Simulation summary

r2SCAN meta-GGA run on ordered Mg0.2Hg0.8Se0.2Te0.8 in #44 (remark: without LO-TO splitting) finished: maximum zone-center phonon frequency (no LO-TO splitting) = 265 cm⁻¹
GGA-PBEsol run on IrSnNaH6 in #156, at the lattice parameters of NaPbIrH6 (remark: without LO-TO splitting) finished: maximum zone-center phonon frequency (no LO-TO splitting) = 1996 cm⁻¹
MACE-MPA-0 (machine-learned potential) run on ZrNiCu in I4mm (remark: without LO-TO splitting) finished: maximum zone-center phonon frequency (no LO-TO splitting) = 202 cm⁻¹
BEEF-vdW run on SnPd2Hf in #225, at the lattice parameters of LiPd2Sn (remark: without LO-TO splitting) finished: maximum zone-center phonon frequency (no LO-TO splitting) = 178 cm⁻¹
PET-OMat-S (machine-learned potential) run on GaGd3C in #221 (remark: without LO-TO splitting) finished: maximum zone-center phonon frequency (no LO-TO splitting) = 278 cm⁻¹
r2SCAN meta-GGA run on AlInScN3 in #156, P = 4 GPa (remark: without LO-TO splitting) finished: maximum zone-center phonon frequency (no LO-TO splitting) = 698 cm⁻¹
r2SCAN meta-GGA run on alpha-B, +1.5% uniaxial strain parallel to [11-20] (remark: without LO-TO splitting) finished: maximum zone-center phonon frequency (no LO-TO splitting) = 1186 cm⁻¹
r2SCAN meta-GGA run on ordered Mg0.5Hg0.5S in #156, +0.75% uniaxial strain parallel to [1-100] (remark: without LO-TO splitting) finished: maximum zone-center phonon frequency (no LO-TO splitting) = 359 cm⁻¹
PET-OMat-S (machine-learned potential) run on Sr4SbCl5 in Immm (remark: without LO-TO splitting) finished: maximum zone-center phonon frequency (no LO-TO splitting) = 188 cm⁻¹
r²SCAN+rVV10 run on Sn2TiSiO6 in R3, on the lattice of Sn2HfSiO6 (remark: without LO-TO splitting) finished: maximum zone-center phonon frequency (no LO-TO splitting) = 707 cm⁻¹
EAM (force field) run on Al2Au3PdZr2 in #156 (remark: without LO-TO splitting) finished: maximum zone-center phonon frequency (no LO-TO splitting) = 241 cm⁻¹
GGA-PBEsol run on Cd3Hg2Zn3S8 in P3m1, -3% biaxial strain in the (0001) plane (remark: without LO-TO splitting) finished: maximum zone-center phonon frequency (no LO-TO splitting) = 347 cm⁻¹